Calculated properties

[r2SCAN+D3(BJ)] NbAsSe5 [#11], isolated sheet, thickness of 2 layers: cleavage energy = 0.5 J/m2
[r2SCAN+SOC] TiIrGa5 [P4/mmm], Hg substituting for Ga (11-fold site), 1 in 20 (remark: doubtful: the cells may differ in a second way, such as a distortion that only some of them made, so their differences needn't come from the stated change): density of states within about 0.4 eV of the Fermi level = 0.361 states/eV per atom
[optB88-vdW] Mg2Au3Bi [P4/mmm], (101) surface, 9.5 Å film (remark: doubtful: it includes the strain energy of another functional's geometry): surface energy = 1.0 J/m2
[r2SCAN+D3(BJ)-ATM] CsRbIn2O2 [Cm], (010) surface, 3.6 Å film (remark: doubtful: the cells may differ in a second way, such as a distortion that only some of them made, so their differences needn't come from the stated change): surface energy = 0.3 J/m2
[HISS] orthorhombic perovskite zinc metagermanate, Si atom occupying a Ge lattice site, substitution level 1/8: computed widest gap near the Fermi level = 5.283 eV, computed gap between filled and empty levels = 5.283 eV
[GGA-PBEsol] Ag2In2SeTe3 [C2]: computed band gap = 0.0 eV
[PET-OMat-S (machine-learned potential)] Nb4Sn3 [#139]: bulk modulus = 132 GPa
[r2SCAN meta-GGA] LaRh3Ga2 [#191]: density of states within about 0.4 eV of the Fermi level = 0.496 states/eV per atom
[HSE06+D3(BJ)] ikunolite (Bi4S3), neutral Bi vacancy defect (6-fold site), Bi-rich limit, 28-atom supercell (remark: doubtful: it includes the strain energy of another functional's geometry): defect formation energy = 1.6 eV
[GGA-PBEsol] CoNiSn4(11-20) slab [#166], slab thickness = 4.3 Å: density of states within about 0.2 eV of the Fermi level = 0.755 states/eV per atom
[HLE16] vanadium(IV) selenide, isolated sheet: largest spin moment on one atom = 2.090 μB
[r2SCAN meta-GGA] CaCu2Si(10-10) slab [#166], slab thickness = 4.7 Å: mean distance to the nearest neighbour = 2.482 Å, distance between the film's outermost nuclei = 3.536 Å, shortest distance between two atoms = 2.270 Å
[B3PW91] ordered Ge0.25Si0.75 [#115]: computed widest gap near the Fermi level = 1.511 eV, computed gap between filled and empty levels = 1.511 eV
[HSE06 hybrid DFT] Sr3Al2Si2(010) slab [#71], slab thickness = 11.9 Å (remark: doubtful: it includes the strain energy of another functional's geometry): surface energy = 0.9 J/m2
[r2SCAN meta-GGA] In2Ga3P3S3 [#6], neutral P vacancy defect (next to 4 Ga), 33-atom supercell: mean outward shift of the defect site's first shell of neighbours = -0.211 Å, largest shift of a host atom = 0.551 Å
[GGA-PBEsol] Ca3Ni4Sn4 [I-43m], neutral Ni vacancy, 33-atom cell: density of states within about 0.4 eV of the Fermi level = 0.618 states/eV per atom